Calculated properties

| crystal | case | method | remark | result |
|---|---|---|---|---|
| isolated system of one neutral lutetium atom and one neutral iridium atom | best candidate found for the electronic ground state | scalar-relativistic r²SCAN | - | ΔE from the lowest to the next-lowest electronic configuration found at R = 1 Å 0.16 eV; ΔE from the lowest to the next-lowest electronic configuration found at R = 1.1 Å 0.28 eV; ΔE from the lowest to the next-lowest electronic configuration found at R = 1.2 Å 0.47 eV; ΔE from the lowest to the next-lowest electronic configuration found at R = 1.3 Å 0.47 eV; ΔE from the lowest to the next-lowest electronic configuration found at R = 1.4 Å 0.52 eV; ΔE from the lowest to the next-lowest electronic configuration found at R = 1.5 Å 0.64 eV |
| bare W(110) | ordered monolayer of the thiol C4H10S (R-SH → RS* + ½ H2, R = butyl) | optB88-vdW on rev-vdW-DF2 geometries | not checked against measurements; a small difference, which magnifies errors | grafting energy per additional molecule between grafting densities of 3.54 and 4.04 nm⁻² (negative = favourable) -2.5 eV; grafting energy per additional molecule between grafting densities of 4.04 and 4.72 nm⁻² (negative = favourable) -2.6 eV |
| non-crystalline In–Ga–Zn oxide with [In]:[Ga]:[Zn] = 3:1:1 | In atom (bonded to 5 O; 3.37 Å from the defect) at an O vacancy (charge +2; the missing O was bonded to 2 In and 2 Zn; nearest metals In at 2.0 Å, Zn at 2.3 Å, Zn at 2.3 Å, In at 3.0 Å and Zn at 3.4 Å) | HSE06 on r²SCAN geometries | such values missed their lab check, which had only other elements; a learned potential made the glass; includes a lasting rearrangement of the glass; the sign means little, as η is near 1 | ¹¹⁵In quadrupolar coupling constant C_Q -146 MHz |
| the gas-phase reaction ZnBr2 + HF → ZnFBr + HBr | - | PBE0-D3(BJ) | - | imaginary frequency of the transition state (absolute value) 51 cm-1; d_TS(F-H), breaking bond 1.669 Å; d_TS(Zn-Br), breaking bond 2.740 Å; forming Br-H bond length in the transition state 1.470 Å; forming Zn-F bond length in the transition state 1.796 Å |
| the reaction SiH* → H* + Si* on Rh(211) | - | rev-vdW-DF2 | - | d_TS(Si-H), breaking bond 2.02 Å; magnitude of the TS imaginary frequency with the slab atoms held fixed 297 cm-1; net Bader charge of the adsorbate at the transition state 0.64 e; zero-point energy correction to the forward activation energy -0.06 eV |
| the gas-phase reaction Mo(NtBu)2(StBu)2 + SiH4 → Mo(NtBu)2H(StBu) + SiH3(StBu) | - | ωB97M-V//PBE0-D3(BJ) | not checked against measurements | reaction enthalpy at 298 K 55.0 kJ mol⁻¹; ΔG (298 K, 1 bar) 37 kJ mol⁻¹; ΔG (500 K, 1 bar) 22 kJ mol⁻¹; ΔG (700 K, 1 bar) 8 kJ mol⁻¹ |
| the reaction cyclo[C(CH2CH3)(SiCl3)CHCHCHCH]* → (EtCp)* + SiCl3* on Ni/Si-terminated NiSi(111) | - | rev-vdW-DF2 | a lower path, on which other bonds change too, may exist | d_TS(C-Si), breaking bond 3.15 Å; magnitude of the TS imaginary frequency with the slab atoms held fixed 85 cm-1; net Bader charge of the adsorbate at the transition state -1.21 e; zero-point energy correction to the forward activation energy -0.06 eV |
| low-density amorphous structure of InGaZnO4 at 5.24 grams per cubic centimetre | Ga atom (bonded to 4 O at 1.80 to 1.91 Å), defect-free, melt-quenched sample 5 | r2SCAN meta-GGA | such values missed their lab check; a learned potential made the glass | ⁷¹Ga quadrupole coupling C_Q (eQV_zz/h) 18.2 MHz; quadrupole asymmetry parameter η 0.69 |